Computed values

crystal & space group & method & shear modulus [GPa] & E-modulus [GPa] \\
\hline
Sc2TaOs5B2 & P4/mbm & r2SCAN meta-GGA & 131 & 339 \\
O$_{5}$V$_{2}$ & P2$_{1}$/m, monoclinic & r2SCAN+U+rVV10 & 27 & 67 \\
Ag$_{2}$Ba$_{4}$Bi$_{2}$PbTe$_{6}$ & R-3m, rhombohedral & r2SCAN+rVV10 & 15 & 40 \\
N$_{2}$OSr$_{2}$ & I4$_{1}$/amd, tetragonal & r2SCAN meta-GGA & 45 & 112 \\